Calculated properties

ordered SnS0.2Se0.8(110) slab in No. 12, thickness t = 7.9 Å / HLE16 / electron affinity χ 4.29 eV